Computed values

Within r2SCAN+rVV10, a freestanding (101)-oriented tetragonal HfO2 (P42/nmc) thin film with a thickness of 3 cation layers (indexed on a 3.6 × 3.6 × 5.2 Å cell, with 4 H2O taken up on each face per 45 Å² cell) (remark: not checked against measurements; the bare film is only metastable; it may have no barrier to the lower form; sensitive to the arrangement of H; only metastable) is found to have a change in ionisation energy from the bare film (from the bulk band edge, mean of both faces) of -1.96 eV. Within r2SCAN+rVV10, a free-standing (010) film of 6 cation layers cut from polar orthorhombic (Pca21) ZrO2 (polar axis c, with 1 HCl taken up on each face per 27 Å² cell) (remark: not checked against measurements; the bare film is only metastable; sensitive to the arrangement of H) is found to have a change in ionisation energy from the bare film (from the bulk band edge, mean of both faces) of 0.63 eV.